Calculated properties

At the HSE level, ScHgGaAl intermetallic in Pmmm, No. 47 shows a calculated band gap of 0.0 eV.
At the GGA-PBEsol level, BeZnGe2N4 in I-4, No. 82 shows a formation energy of -0.5 eV/atom.
At the r2SCAN+D4 level, BaSrPF in P4/nmm, No. 129 shows a lowest optical phonon at the zone centre (negative if imaginary) of 32.58 cm⁻¹, a mean electronic relative permittivity of 5.420 and a long-wavelength refractive index (mean over directions) of 2.328.
According to r²SCAN, Li2GeO3 in Cmc21, No. 36 (same cell size and shape as Li2SiO3) has a mean distance to the nearest neighbour of 1.773 Å and a mean distance from the Ge site to its 4 nearest neighbours of 1.757 Å.